bare (111)-oriented rhodium surface, C atom (bonded to 3 H and C; one of 2 alike) of intact adsorbed Ru(EtCp)2, adsorbate coverage of 1.01 per nm²
functional: r2SCAN ΔSCF on r2SCAN+rVV10 geometries
remark: not checked against measurements; partly dissociated, with a bond stretched by over 18%
core-level C 1s binding-energy shift (relative to C bonded to 3 H and C in gaseous Ru(EtCp)2, after adding the adsorbate-free surface's work function): -0.79 eV
initial-state part of the C 1s shift (relative to C bonded to 3 H and C in gaseous Ru(EtCp)2, after adding the adsorbate-free surface's work function): 1.26 eV
final-state (screening) part of the C 1s shift (relative to C bonded to 3 H and C in gaseous Ru(EtCp)2, after adding the adsorbate-free surface's work function): -2.05 eV

initially bare Cu(110), after adsorbing 16.7 H per nm², 0.72 nm² cell
functional: r2SCAN+rVV10
remark: a rebuilt layer, which a real surface needn't reach; this method missed its lab check on level shifts
work function: 4.59 eV
change in work function from the unmodified surface: 0.05 eV